cubic iridium monosilicide (space group P2<sub>1</sub>3), neutral iridium vacancy, 32-atom supercell, Ir-rich conditions; DFT-PBEsol (remark: doubtful); defect formation energy: 1.33 eV